DFT results

Li4Cu3AcF12 (lithium copper actinium fluoride) in No. 204 by r²SCAN → net magnetization 0.11 T, spin polarization P at the Fermi energy -100 %